DFT results

Formula & Symmetry & Method & Remark & Energy of mixing from MgNiSb and MgAgSb in the F-43m structure [meV/atom] \\
\hline
AgNiMg$_2$Sb$_2$ & P$\bar{4}$m2 & PET-OMAD-S (machine-learned potential) & doubtful: the cell and its end members may not have kept one structure & 0.232 \\